First-principles data

## Cd2Zn3Se3Te2 (R3m), at a pressure of 0.5 GPa
PBEsol results
calculated band gap: 0.00 eV

## Ba2NbSnO6 (P4/mmm)
PBEsol+DMFT results
calculated band gap: 0.00 eV

## carbon diselenide (P42/mnm), at a pressure of 6 GPa
r²SCAN+D3(BJ) results
calculated band gap: 1.12 eV

## 6H-Ba4Ta2O9 (P63/m)
LC-ωPBE results
calculated band gap: 11.04 eV

## Hf3STe5 (P3m1)
HSE06+D3(BJ) results
calculated band gap: 0.00 eV

## SnBrI (Pnma)
DD-PBE0 results
calculated band gap: 3.17 eV

## CaCu3O4 (Cmmm), -1% [010] uniaxial strain
PBEsol+DMFT results
calculated band gap: 0.00 eV

## Pt2NiSi3 (R3m), -2% biaxial strain in the (11-20) plane
HISS results
calculated band gap: 0.00 eV

## krypton (P63/mmc), at a pressure of 8 GPa
HSEsol results
calculated band gap: 9.04 eV
expt.: Kr (solid, Fm-3m) at ambient pressure: band gap = 11.6 eV (single crystal)

## ZrTi2PtSi4 (Pm), under biaxial strain of +1.6% in the (001) plane
r²SCAN results
calculated band gap: 0.00 eV

## FePdCu2 (I-4m2), spins parallel
N12 results
calculated band gap: 0.00 eV

## Al3P2Sb (Immm)
HSE06 results
calculated band gap: 0.00 eV

## LaPS (Pnma), -1.5% [100] uniaxial strain
r²SCANh results
calculated band gap: 0.91 eV

## HfTiCo2B6 (C2/m), at 2.5 GPa
r²SCAN results
calculated band gap: 0.00 eV

## BaMgIn3 (I-4m2), uniaxial ε_[100] = +1.5%, ε_⊥ = 0
r²SCAN results
calculated band gap: 0.00 eV

## BaCu2InSe3S (Cm)
PBEsol results
calculated band gap: 0.00 eV